Calculated properties

Calculations on orthorhombic Ga3AsSb2 [Imm2] with MACE-MPA-0 (machine-learned potential) yield a min. optical phonon freq. at Γ (imag. as negative) of 57.32 cm⁻¹.
With DFT-LDA, we obtain for rhombohedral TlBiS2 [R-3m] a min. optical phonon freq. at Γ (imag. as negative) of 52.30 cm⁻¹.
With PBE+D3(BJ), we obtain for alpha-SnO [P4/nmm] (biaxial ε_∥ = -0.8%, (001) plane) a min. optical phonon freq. at Γ (imag. as negative) of 112.5 cm⁻¹.
Calculations on orthorhombic ordered In0.5Al0.5BP2 [Amm2] with r2SCAN meta-GGA yield a min. optical phonon freq. at Γ (imag. as negative) of 64.89 cm⁻¹.